DFT (r2SCAN) run on SrP3 (space group C2/m, monoclinic) finished: interband part of Im ε(ω) at a photon energy of 0.5 eV = 1.0, interband part of Im ε(ω) at a photon energy of 0.75 eV = 0.87, interband part of Im ε(ω) at a photon energy of 1 eV = 1.0, interband part of Im ε(ω) at a photon energy of 1.25 eV = 1.5, interband part of Im ε(ω) at a photon energy of 1.5 eV = 2.1, interband part of Im ε(ω) at a photon energy of 2 eV = 4.3
DFT (r2SCAN) run on YMg5Au2 (space group Immm) finished: interband part of Im ε(ω) at a photon energy of 0.5 eV = 50, interband part of Im ε(ω) at a photon energy of 0.75 eV = 57, interband part of Im ε(ω) at a photon energy of 1 eV = 34, interband part of Im ε(ω) at a photon energy of 1.25 eV = 27, interband part of Im ε(ω) at a photon energy of 1.5 eV = 19, interband part of Im ε(ω) at a photon energy of 2 eV = 15
r2SCAN+rVV10 run on Ca3Pt2Bi3 (space group Cmcm, orthorhombic) finished: interband part of Im ε(ω) at a photon energy of 0.5 eV = 32, interband part of Im ε(ω) at a photon energy of 0.75 eV = 19, interband part of Im ε(ω) at a photon energy of 1 eV = 16, interband part of Im ε(ω) at a photon energy of 1.25 eV = 16, interband part of Im ε(ω) at a photon energy of 1.5 eV = 16, interband part of Im ε(ω) at a photon energy of 2 eV = 15
DFT (r2SCAN) run on hexagonal Mn3Ga finished: interband part of Im ε(ω) at a photon energy of 3 eV = 15, interband part of Im ε(ω) at a photon energy of 5 eV = 9.0
r2SCAN+U run on Cu3GeO4 (space group I-42m, tetragonal) finished: interband part of Im ε(ω) at a photon energy of 3 eV = 0.96, interband part of Im ε(ω) at a photon energy of 5 eV = 2.1
DFT (r2SCAN) run on La2RhCu3Sn4 (space group P-4m2, tetragonal) finished: interband part of Im ε(ω) at a photon energy of 3 eV = 11, interband part of Im ε(ω) at a photon energy of 5 eV = 8.1
DFT (r2SCAN) run on La2Au7Al12 (space group P-3, trigonal) finished: interband part of Im ε(ω) at a photon energy of 3 eV = 15, interband part of Im ε(ω) at a photon energy of 5 eV = 5.8
DFT (r2SCAN) run on Sr2SiN2 (space group Cmce, orthorhombic) finished: interband part of Im ε(ω) at a photon energy of 0.5 eV = 7.5, interband part of Im ε(ω) at a photon energy of 0.75 eV = 1.5, interband part of Im ε(ω) at a photon energy of 1 eV = 0.61, interband part of Im ε(ω) at a photon energy of 1.25 eV = 0.65, interband part of Im ε(ω) at a photon energy of 1.5 eV = 0.93, interband part of Im ε(ω) at a photon energy of 2 eV = 1.6